Computed values

[PBEsol] AuPO₄ in C2/c, Se_O center (site 2 of 2), x_Se = 12.5%: theoretical widest gap near the Fermi level = 1.867 eV, theoretical gap between filled and empty levels = 1.190 eV
[HSE06] Sc2Te3 in P-1, Y substituting for Sc (site 2 of 5), 1 in 16: theoretical widest gap near the Fermi level = 0.894 eV, theoretical gap between filled and empty levels = 0.894 eV
[PBEsol] VCr (010) in Imma, 8.1-Å-thick slab: work function = 4.77 eV
[HSE06] CaSc₄Pd₅ in P4/mmm: density of states within about 0.2 eV of the Fermi level = 0.437 states/eV per atom
[HSE06] Cd2Sn2AsSb3 in C2, neutral Cd-on-As antisite, 32-atom cell, from the pure elements (remark: doubtful: it includes the strain energy of another functional's geometry): defect formation energy = 1.52 eV
[HISS] NiTi₂O₅ (001) in Cmcm, 9.8-Å-thick slab: net moment = 0.25 μB/atom
[HSE06] rock-salt ZnO in Fm-3m, Ca substituting for Zn, 3.7% Ca: theoretical widest gap near the Fermi level = 2.783 eV, theoretical gap between filled and empty levels = 2.783 eV; vs measured: undoped ZnO (wurtzite, P63mc): band gap = 3.4 eV (300 K)
[PET-OMat-S (machine-learned potential)] Mn₇FeB₈ in Cm: transverse speed of sound in a polycrystal = 5.076 km/s, elastic Debye temperature = 824.2 K
[optB88-vdW] BaSr₂Zn (110) in P4/mmm, 8.4-Å-thick slab (remark: doubtful: it includes the strain energy of another functional's geometry): surface energy = 0.67 J/m2
[HSE06] Ti₂V₂GaS₈ (110) in Imm2, 4.8-Å-thick slab: theoretical band gap = 1.39 eV
[PBEsol+DMFT] TiMn2Al in Fm-3m, (110) surface, 6.2 Å film: largest lasting moment of a d shell in the paramagnet = 2.856 μB, largest instantaneous moment of a d shell = 3.189 μB
[PBEsol] Ti₂TaSb in P4₂/mmc, Nb_Ta center, 1 out of 8: substitution energy = -0.28 eV
[PBEsol] Cu2Ni3Ge2 in R-3m, neutral Cu vacancy, 28-atom cell: density of states within about 0.4 eV of the Fermi level = 0.523 states/eV per atom
[MACE-MPA-0 (machine-learned potential)] Na₃BrI₂ (100) in Immm, 11.0-Å-thick slab: surface energy = 0.23 J/m2
[GAM] Cd₂Hg₂SeTe₃ in Pm, Ag_Cd center (next to 1 Se and 3 Te), 1 out of 8 (remark: doubtful: it includes the strain energy of another functional's geometry): substitution energy = 1.26 eV
[PBEsol] Ba₂BiTaO₆ in C2/m, Lu_Ba center, 1 out of 6: substitution energy = 0.55 eV
[r²SCAN+SOC] TiPt₈ (100) in I4/mmm, 16.6-Å-thick slab: work function = 5.22 eV
[HSE06] Ag₂SiSSe₂ in Cmc2₁: density = 5.069 g/cm³, mean distance to the nearest neighbour = 2.344 Å, lattice constant a = 12.30 Å, lattice constant b = 7.231 Å, lattice constant c = 6.392 Å, mean distance from Ag to its 4 nearest neighbours = 2.665 Å
[PET-OMat-S (machine-learned potential)] YAgS2 in P3m1: lowest optical phonon at the zone centre (negative if imaginary) = 54.70 cm⁻¹
[LDA] CrB-type SrGe (001), 10.3-Å-thick slab: density of states within about 0.2 eV of the Fermi level = 0.446 states/eV per atom
[MS2] Zr2HF in P-4m2: density of states within about 0.4 eV of the Fermi level = 0.472 states/eV per atom
[PBEsol] Ba₄Mg₄Ag₄AlGa₃ in R3m: volume = 27.6 Å³/atom
[HISS] Pd₄Au₃ (010) in Immm, 7.9-Å-thick slab: density of states within about 0.2 eV of the Fermi level = 0.402 states/eV per atom
[HSE06] RbNaTeBr₆ in P312: theoretical band gap = 3.37 eV
[PBEsol] Pt₃NiO₈ in R-3m, atomically thin sheet, 1-layer: ionization energy = 7.21 eV
[r2SCAN] Ti₄SiC₂S (11-20) in P-6m2, 7.7-Å-thick slab: surface energy = 2.34 J/m2
[HISS] In₂Ga₃N₃As₂ (010) in Cm, 3.6-Å-thick slab (remark: doubtful: it includes the strain energy of another functional's geometry): surface energy = 0.41 J/m2
[LDA] corundum-type Ga₂O₃ (11-20), 5.0-Å-thick slab (remark: doubtful: it includes the strain energy of another functional's geometry): surface energy = 1.72 J/m2
[r2SCAN] YAgAl in P-6m2, (11-20) surface, 6.9 Å film: mean distance to the nearest neighbour = 2.802 Å, shortest distance between two atoms = 2.647 Å
[PBEsol] Ag₅Cu in P4/mmm: lowest optical phonon at the zone centre (negative if imaginary) = 62.77 cm⁻¹
[LDA] YWN₃ (100) in Ama2, 7.5-Å-thick slab: electron affinity = 2.56 eV
[PBEsol] Hf2ZnSi in P21/m, (110) surface, 8.9 Å film: work function = 4.09 eV